Calculated properties

Compound & Case & Theory & μ [D] \\
\hline
gaseous MgCl(NHMe) & name: chloro(methylamido)magnesium & ωB97M-V without VV10//ωB97X-D3(BJ) & 2.15 \\